DFT results

crystal & symmetry & theory & result \\
\hline
stoiberite (Cu$_{5}$O$_{10}$V$_{2}$) & - & DFT-r2SCAN & hole eff. mass (b direction) 2.3 m0; m$_{h}$ at 2° to [001] 3.1 m0; hole eff. mass (2° from bc-plane normal) 43 m0 \\
AsCdIZn & R3m & r²SCAN+rVV10 & m$_{h}$ (∥ ab) 0.34 m0; hole mass parallel to the c-axis 28 m0 \\